Calculated properties

Compound; Case; Method; Remark; Result
SiH2I2* on Si-terminated tetragonal MoSi2(112) with I* preadsorbed at 5.6 nm⁻²; 1.24 nm² of surface per periodic cell; r2SCAN+rVV10//rev-vdW-DF2; "the same calculation in rev-vdW-DF2 missed its lab check on clean surfaces; the surface itself rearranges; the search may have missed a lower arrangement of the layer"; "adsorption energy (negative if bound) -0.54 eV; change in adsorption energy from the clean surface (positive if weaker) 0.11 eV"
PH3 adsorbed on AlN(10-10), with one OH on each top Al and one H on each top N; coverage 1.08 per nm², intact; rev-vdW-DF2//r2SCAN+rVV10; "not checked against measurements; the surface is metastable, as it has a lower form"; adsorption energy (negative if bound) -0.26 eV
Ru(tmm)(CO)3 adsorbed on Ru(10-15) precovered with 8.9 O per nm²; 1.69 nm² cell, tmm: trimethylenemethane; optB88-vdW//rev-vdW-DF2; "the same calculation in rev-vdW-DF2 missed its lab check on clean surfaces; the layer rearranges into a higher form than its reference, and a lower one may exist; an adsorbed state may be short-lived; the layer has a lower arrangement that the search missed; the search may have missed a lower arrangement of the layer"; adsorption energy (negative if bound) -2.71 eV
HCl adsorbed on Si-terminated Mo3Si(110) precovered with 8.9 Cl per nm²; 1.35 nm² of surface per periodic cell; RPBE//rev-vdW-DF2; the same calculation in rev-vdW-DF2 missed its lab check on clean surfaces; "adsorption energy (negative if bound) 0.00 eV; change in adsorption energy from the clean surface (positive if weaker) -0.12 eV"
H2O2 adsorbed on fluorinated bixbyite In2O3(111), with 3.4 bridging F per nm²; coverage 0.56 per nm², intact; HSE06-D3//r2SCAN+rVV10; not checked against measurements; adsorption energy (negative if bound) -1.27 eV
RuCp2 adsorbed on zinc-blende ZnS(110), with one H2S for each top Zn, a third of them split into SH and H; coverage 0.82 × 10¹⁴ cm⁻², molecular state; r2SCAN+rVV10; "not checked against measurements; the surface is metastable, as it has a lower form"; adsorption energy (negative if bound) -0.72 eV
Al(C2H5)I2 adsorbed on Al/Cu-terminated η2-CuAl(001) (axes b < c < a); -; optB88-vdW//rev-vdW-DF2; the same calculation in rev-vdW-DF2 missed its lab check; "adsorption energy (negative if bound) -2.42 eV; formation energy (against Al(s), CH4(g), HI(g) and H2(g)) -3.18 eV"
atomic F adsorbed on Si-terminated TaSi2(10-12) precovered with 2.6 SiCl per nm²; 1.53 nm² cell; rev-vdW-DF2; this method missed its lab check on clean surfaces; "adsorption energy (negative if bound) -5.14 eV; change in adsorption energy from the clean surface (positive if weaker) -0.04 eV"
TiCpCl3 adsorbed on Al-terminated γ-TiAl(110) precovered with 7.3 Cl per nm²; 1.37 nm² of surface per periodic cell; r2SCAN+rVV10//rev-vdW-DF2; "the same calculation in rev-vdW-DF2 missed its lab check on clean surfaces; the surface itself rearranges; the energy of spin polarization is rev-vdW-DF2's; the layer rearranges into a lower form than its reference; the search may have missed a lower arrangement of the layer; may include a further rebuilding of the surface; the layer is metastable; the slab's lower magnetic state isn't used"; "adsorption energy (negative if bound) -1.12 eV; change in adsorption energy from the clean surface (positive if weaker) -0.21 eV"
MoOCl3* on Al-precovered Mo(110), 14.3 Al nm⁻²; 1.12 nm² of surface per periodic cell; RPBE//rev-vdW-DF2; "the same calculation in rev-vdW-DF2 missed its lab check on clean surfaces; it may split as it lands"; adsorption energy (negative if bound) -1.98 eV
AlH2I* on Al/Cu-terminated θ-CuAl2(101); -; r2SCAN+rVV10//rev-vdW-DF2; the same calculation in rev-vdW-DF2 missed its lab check; "adsorption energy (negative if bound) -1.82 eV; formation energy (against Al(s), HI(g) and H2(g)) -1.81 eV"
SiH(NMe2)3 adsorbed on a free monolayer of WSe2; coverage 0.66 × 10¹⁴ cm⁻², molecular state; RPBE-D3//r2SCAN+rVV10; not checked against measurements; adsorption energy (negative if bound) -0.73 eV